Computed values

* YHOSe [P21/m]: DFT (r2SCAN) nearest-neighbor distance averaged over O atoms 0.972 Å